[HSE06 hybrid DFT] low quartz (O₂Si), complex formed by an aluminum dopant on a silicon site and an arsenic dopant on a silicon site, lowest-energy configuration for each charge state (remark: not checked against measurements): change in formation energy at a hydrostatic volume change of -1.5% (charge 0) = 12 meV, change in formation energy at a hydrostatic volume change of +1.5% (charge 0) = -10 meV, change in formation energy at -2% biaxial strain in the (001) plane (charge 0) = 30 meV, change in formation energy at +2% biaxial strain in the (001) plane (charge 0) = -22 meV, change in formation energy at -1% strain under uniaxial stress along [100] in the most favourable orientation (charge 0) = -14 meV, change in formation energy at +1% strain under uniaxial stress along [100] in the most favourable orientation (charge 0) = -22 meV
[HSE06 hybrid DFT] 4H-CSi, complex formed by antisite carbon on the silicon sublattice and a magnesium dopant on a silicon site, lowest-energy configuration for each charge state (remark: not checked against measurements): change in formation energy at a hydrostatic volume change of -1.5% (charge -2, Fermi level at the valence band top) = -49 meV, change in formation energy at a hydrostatic volume change of +1.5% (charge -2, Fermi level at the valence band top) = 42 meV, change in formation energy at -2% biaxial strain in the (001) plane (charge -2, Fermi level at the valence band top) = -254 meV, change in formation energy at +2% biaxial strain in the (001) plane (charge -2, Fermi level at the valence band top) = -173 meV, change in formation energy at -1% strain under uniaxial stress along [100] in the most favourable orientation (charge -2, Fermi level at the valence band top) = -169 meV, change in formation energy at +1% strain under uniaxial stress along [100] in the most favourable orientation (charge -2, Fermi level at the valence band top) = -94 meV
[HSE06 hybrid DFT] sapphire (Al₂O₃), complex formed by a calcium dopant on an aluminum site and a zirconium dopant on an aluminum site, lowest-energy configuration for each charge state (remark: the supercell may bias an open shell's anisotropy; not checked against measurements): change in formation energy at a hydrostatic volume change of -1.5% (charge +1, Fermi level at the valence band top) = 567 meV, change in formation energy at a hydrostatic volume change of +1.5% (charge +1, Fermi level at the valence band top) = -554 meV, change in formation energy at -2% biaxial strain in the (001) plane (charge +1, Fermi level at the valence band top) = 1405 meV, change in formation energy at +2% biaxial strain in the (001) plane (charge +1, Fermi level at the valence band top) = -1132 meV, change in formation energy at -1% strain under uniaxial stress along [100] in the most favourable orientation (charge +1, Fermi level at the valence band top) = 222 meV, change in formation energy at +1% strain under uniaxial stress along [100] in the most favourable orientation (charge +1, Fermi level at the valence band top) = -233 meV
[HSE06 hybrid DFT] ferroelectric orthorhombic HfO₂, complex formed by a magnesium dopant on a hafnium site and a magnesium dopant on a hafnium site, lowest-energy configuration for each charge state (remark: not checked against measurements): change in formation energy at a hydrostatic volume change of -1.5% (charge -2, Fermi level at the valence band top) = 89 meV, change in formation energy at a hydrostatic volume change of +1.5% (charge -2, Fermi level at the valence band top) = -98 meV, change in formation energy at -2% biaxial strain in the (001) plane (charge -2, Fermi level at the valence band top) = -138 meV, change in formation energy at +2% biaxial strain in the (001) plane (charge -2, Fermi level at the valence band top) = -40 meV, change in formation energy at -1% strain under uniaxial stress along [100] (charge -2, Fermi level at the valence band top) = -80 meV, change in formation energy at +1% strain under uniaxial stress along [100] (charge -2, Fermi level at the valence band top) = 65 meV